Calculated properties

1. reaction Si3H8* → SiH3SiH2* + SiH3* on Si-terminated IrSi(011) (axes b < a < c) precovered with 2.5 CH2CHCH2 per nm², 1.57 nm² cell: rev-vdW-DF2 (remark: this method missed its lab check on clean surfaces' barriers; it may split as it lands; the layer rearranges into a higher form than its reference, and a lower one may exist; the path may rise further; only an estimate, as no saddle converged; further bonds break past the saddle) transition-state energy relative to the adsorbed reactant 0.76 eV
2. AlH3F + RuF4 → RuHF4 + AlH2F reaction with all species adsorbed on Al/Ru-terminated RuAl(110): harmonic transition-state theory on r2SCAN+rVV10//rev-vdW-DF2 (remark: the same calculation in rev-vdW-DF2 missed its lab check on barriers; the path may rise further; only an estimate, as no saddle converged; the slab's lower magnetic state isn't used; further bonds break past the saddle) log10 of the reverse reaction rate per site in s⁻¹ at unit coverages and 300 °C 9.0
3. amorphous In-Zn-O with In:Zn = 1:1, O atom (bonded to 2 In and 2 Zn; 3.54 Å from the defect) at an O vacancy (charge 0; the missing O was bonded to 1 In and 2 Zn; nearest metals Zn at 1.4 Å, Zn at 1.7 Å, In at 1.9 Å, Zn at 3.4 Å and Zn at 3.5 Å): r2SCAN (remark: not checked against measurements; a learned potential made the glass; with the core hole its sign may differ) O 1s binding energy shift without final-state effects, relative to the O average in the defect-free film -0.01 eV, initial-state ΔBE(O 1s) vs. the same atom without the defect -0.07 eV
4. bare rutile SnO2(110), ordered monolayer of the phosphonic acid C4H11O3P (R-PO(OH)2 → RPO3H* + H*, R = butyl, H* on a surface anion), 3.11 molecules per nm², 2 per cell: rev-vdW-DF2 (remark: not checked against measurements; sensitive to the slab's thickness; a proton has passed between the heads, so the equation gives their average form) reaction energy per molecule relative to the uncoated surface and gas-phase molecules (negative = favorable) -3.51 eV, reaction energy per unit area relative to the uncoated surface and gas-phase molecules (negative = favorable) -10.9 eV/nm²
5. niobium trialuminide (I4/mmm), sulfur interstitial migration: RPBE on rescaled r2SCAN geometries (remark: not checked against measurements; reaching this path from the most stable site may cost more) classical (001) in-plane migration barrier (no ZPE) 1.05 eV, energy barrier to diffusion parallel to the (001) plane with zero-point vibrational energy from r2SCAN 1.02 eV
6. rearranged form of bare monoclinic HfO2(001), then modified (added HCl: 0.9 per nm²), recoil ejection of H from the surface, kick along the outward normal to the H atom, which has 1 H-O bond to the surface and is outermost, 1.06 nm² cell at 0 K, one trajectory after a recoil of 5.566 eV: r2SCAN molecular dynamics peak restoring force on H 6.04 eV/Å, vertical distance risen by H at the point of strongest force 0.35 Å, ejection angle from the surface normal as the H clears the surface 13 deg, tangential kinetic energy of the hydrogen atom as it breaks free of the surface 0.01 eV, substrate kinetic energy as the hydrogen atom escapes from the surface 0.04 eV, largest slab-atom displacement at the moment the ejected H comes clear 0.16 Å
7. (0001)-oriented wurtzite Al0.67Sc0.33N between shorted (110)-oriented molybdenum electrodes, 8 cation planes thick, ordered alloy with zigzag chains of the rarer cation, bcc Mo strained to fit the film, single domain, with Y in place of all the outermost cations at its top interface, polarized toward the top interface: PBEsol on r2SCAN+rVV10 geometries (remark: not checked against measurements; an interface reacted) Ez in the film (+z along the out-of-plane polarization) 3.3 MV/cm
8. amorphous In-Zn oxide (In:Zn = 2:1), O atom (of a hydroxyl; neighbours Zn at 2.06 Å (which has 4 O), In at 2.23 Å (6 O), In at 2.31 Å (6 O); H at 0.980 Å; 0.98 Å from the defect) at interstitial H (charge +1; as a hydroxyl; nearest metals In at 2.6 Å, Zn at 2.6 Å, In at 2.7 Å, In at 3.1 Å and In at 3.2 Å): LAK with a full core hole on r2SCAN geometries (remark: such values missed their lab check; a learned potential made the glass; includes a lasting rearrangement of the glass) O K-edge XAS onset shift vs. the same atom in the defect-free structure 1.81 eV, O K-edge NEXAFS centroid shift referenced to the same atom without the defect 1.17 eV